Simulation summary

Q: What does DFT-r2SCAN give for an O atom (bonded to 1 Ga and 3 Zn; 3.79 Å from the defect) at interstitial H (charge +1; as a hydroxyl; nearest metals In at 2.6 Å, In at 2.6 Å, Zn at 2.8 Å, In at 2.8 Å and Zn at 3.0 Å) in amorphous InGaZnO4 of low density (4.75 g/cm³) (remark: such values missed their lab check; a learned potential made the glass)?
A: The quadrupole coupling C_Q of ¹⁷O is 1.33 MHz and the field-gradient asymmetry η is 0.86.